Computed values

crystal & system & method & remark & q$_{Bader}$(attacked Zr) [e] & Bader charge on the leaving O atom [e] & Bader charge on the F atom of the molecule [e] & net Bader charge on the transferring H [e] \\
\hline
glassy Zr$_{2}$Al$_{2}$O$_{7}$ & reaction Zr-O + HF → Zr-F + H-O of one molecule with one Zr-O bond, at one 2.28 Å bond picked as typical, with the attacked Zr bonded to 8 O, and the leaving O to 2 Al and 2 Zr at angles of 99°, 102° and 135° to the bond, in the product & r2SCAN+rVV10 & a learned potential made the glass; other bonds change too; the molecule falls apart with no barrier; the attacked bond doesn't fully break & 2.68 & -1.48 & -0.78 & 0.64 \\